Simulation summary

- cobalt metal (Co) in Fm3̄m, No. 225, substitutional Si impurity: PBEsol m_loc (solute) -0.1 μ_B, defect-induced magnetic moment change ΔM -3.6 μ_B
- the gas-phase dissociative electron attachment e⁻ + TaMeCl4 → TaMeCl3 + Cl⁻: ωB97M-V//ωB97X-D3(BJ) (remark: not checked against measurements) thermodynamic threshold energy at 0 K 0.18 eV
- a-In–Ga–Zn–O with cation ratio In:Ga:Zn = 5:1:6, O atom (bonded to 1 Ga and 2 Zn; 1.63 Å from the defect) at interstitial H (charge -1; as a hydroxyl; nearest metals Zn at 2.3 Å, Zn at 2.3 Å, Zn at 2.5 Å, In at 2.6 Å and Ga at 2.7 Å): HSE06 on r²SCAN geometries (remark: such values missed their lab check; a learned potential made the glass; it may ionize in a larger cell; metals trap two of the electrons, and in HSE06 such forms are almost never as stable as charge +1; includes a lasting rearrangement of the glass) ¹⁷O quadrupolar coupling constant C_Q 2.79 MHz
- Ga dangling bond with two As and one O back-bond near the Al₂O₃/Ga-terminated GaAs(001) interface, 0.5 Å into the GaAs from interface 2, the lower cation-terminated (001) face of GaAs against Al2O3, total charge +1, reaction: Ga-H + H in a bond of the channel → bare Ga + H2: HISS + transition-state theory with a kT/h prefactor (remark: one path at one site in one model; the bonds that change differ from those named; the reactants have a lower arrangement; not checked against measurements) log10(k_f/s⁻¹) with zero-point energy correction at 125 °C 2.7, log10(k_f/s⁻¹) with zero-point energy correction at 400 °C 7.1
- bare TiN(100), WCl5 adsorbed on a full inhibitor layer of butanethiol (bound by BuSH → C4H9S* + ½ H2; 5.6 per nm²), 1.78 nm² cell, gas at 10 Pa: transition-state theory on r²SCAN+rVV10 (remark: not checked against measurements; the reference layer relaxed to a lower form; with estimated vibrations) lg θ_eq for molecular adsorption at 400 °C, with no reactions considered -9.1
- HCO* dissociation to CH* + O* at the (111) surface of molybdenum: harmonic transition-state theory on r²SCAN+rVV10//rev-vdW-DF2 (remark: the same calculation in rev-vdW-DF2 missed its lab check on barriers) decadic logarithm of the forward rate coefficient in s⁻¹ at 200 °C 8.0, decadic logarithm of the forward rate coefficient in s⁻¹ at 300 °C 8.9, decadic logarithm of the forward rate coefficient in s⁻¹ at 400 °C 9.5, log10 of the reverse reaction rate per site in s⁻¹ at unit coverages and 300 °C -4.9
- the gas-phase dissociative ionization e⁻ + GaH2(NH3) → GaH(NH3)⁺ + H + 2 e⁻: CCSD(T)//ωB97X-D3(BJ) (remark: not checked against measurements) thermodynamic threshold energy at 0 K 9.02 eV
- H₃PO₄-assisted Si(NH₂)F₂-NH₂ + H2O reaction (aqueous Si–N cleavage, silicon nitride cluster model), 1 M etchant, 3 more waters treated explicitly, associative channel: ωB97M-V/C-PCM//B3LYP-D4 (remark: this method missed its lab check) Int3 adduct free energy vs. free reactants (25 °C) -72.5 kJ/mol, G_rel of the 4th intermediate (adduct, 25 °C, separated reactants as reference) -90.4 kJ/mol, free-energy difference at 25 °C (fifth transition state, with Si–O cleavage, minus separated reactants) -27.5 kJ/mol, G_rel of the 5th intermediate (adduct, T = 25 °C, referenced to separated reactants) -40.1 kJ/mol, Gibbs energy of the sixth transition state relative to the separated reactants (Si-O forms and H transfer, 25 °C) -25.0 kJ/mol, ΔG(isolated reactants → adduct IM6) at 25 °C -78.5 kJ/mol
- GaN in the P63mc structure containing 6.1×10²⁰ zinc impurities per cubic centimeter on 1.39% of the gallium lattice positions, neutral dopants on a regular lattice, r2SCAN cell of the dopant-free crystal, SOC off: TASK on r²SCAN geometries (remark: not checked against measurements) valence-band shift ΔE_v relative to the undoped crystal, aligned at the host cores 0.103 eV, retained spectral weight at the valence band maximum (VBM) 79 %, VBM weight on Zn 4.6 %, conduction-band shift ΔE_c relative to the undoped crystal, aligned at the host cores 0.034 eV, remaining spectral weight at the bottom of the conduction band 100 %, CBM weight on Zn 0.3 %
- rock salt Al0.75Sc0.25N with Be on 4.17% of the cation sites and O on 4.17% of the anion sites, stress-free, one quasi-random Al34Sc12Be2N46O2 cell: r²SCAN+rVV10 mean atomic charge of Al from Bader analysis 2.53 e, mean atomic charge of Sc from Bader analysis 1.90 e, mean atomic charge of Be from Bader analysis 1.74 e, mean atomic charge of O from Bader analysis -1.61 e, mean atomic charge of N from Bader analysis -2.37 e
- gaseous Co(acac)2, name: bis(acetylacetonato)cobalt: ωB97M-V//ωB97X-D3(BJ) (remark: spin-contaminated) cation relaxation energy (E_relaxed − E_neutral geometry) -0.57 eV
- In₄AsP₃ in P4̄3m, No. 215, Ge substituting for P, alloy with an ordered atomic arrangement: DD-RSH-CAM (remark: not converged with the cell's size; this method missed its lab check on levels) full width at half maximum of the emission band at 300 K for electron capture at charge 0 0.27 eV